First-principles data

## B32 LiZn
r2SCAN meta-GGA results
lowest principal value of ρ<sub>e</sub>-ph at 300 K from the r2SCAN functional: 7.46 μΩ·cm
r2SCAN electrical resistivity anisotropy ratio (max/min): 1
phonon-limited resistivity at 77 K from the Ziman formula (r2SCAN): 1.10 μΩ·cm
phonon-limited temperature coefficient of resistivity α (300 K): 0.38 % per K
r2SCAN Drude scattering time τ at 300 K: 10.1 fs
unscreened plasma frequency ω<sub>p</sub> from the r²SCAN functional: 8.08 eV